Calculated properties

| Formula | Symmetry | Case | Method | Remark | Result |
|---|---|---|---|---|---|
| ZnHg2Te3 | Immm | with the lattice vectors of Cd2ZnTe3 | AM05 | - | density of states within about 0.2 eV of the Fermi energy 0.564 states/eV per atom |
| MnCoB2 | Pmc21 | at 4 GPa | LDA | doubtful | magnetocrystalline anisotropy K per atom (K > 0 for an easy axis) 0.002 meV/atom; uniaxial magnetocrystalline anisotropy constant Ku (positive for easy axis) 0.039 MJ/m³; atomic orbital magnetic moment (most magnetic element) 0.003 Bohr magnetons |
| InCu4Mn | F-43m | spin-parallel state | AM05 | - | net spin moment 0.67 Bohr magnetons per atom |
| NaLa2TlSe3S | P1 | - | HSE06 | - | ΔE vs. Pm order 3.799 meV/atom |
| Cu3NiCo | Cm | +3.6% shear, axes [001] and [010] | EAM (force field) | - | strain energy per atom 4.158 meV/atom; shear stress σs 3.196 GPa |
| CoAl2Ru2 | R3m | - | PBEsol | - | density 7.873 g/cc; mean nearest-neighbour distance 2.526 Å; lattice parameter along the a axis 2.711 Å; lattice constant c 31.31 Å; average distance from the Al site to its 12 nearest neighbors 2.695 Å |
| CdK2SiTe4 | I-42m | (110) biaxial strain, ε = +1% | PET-MAD-S 1.6 (machine-learned potential) | - | V/N 33.7 Å³ per atom |
| WGe2 | I4/mmm | (110) biaxial strain, ε = +2.4% | r²SCAN+SOC | - | V/N 15.7 Å³ per atom |
| MgC2 | P42/mnm | +1.5% biaxial strain in the (110) plane, other dimensions held | rSCAN | - | CBM effective mass 0.44 m0 |
| Zn2Au2LaCd | P-3m1 | - | HSE06 | - | V/N 21.0 Å³ per atom |
| NiCoSc2O6 | P21/c | - | r2SCAN | - | formation energy -2.52 eV/atom |
| CaB2S4 | Cccm | - | PBEsol | doubtful | mh* (harmonic average over directions) 0.611 m0 |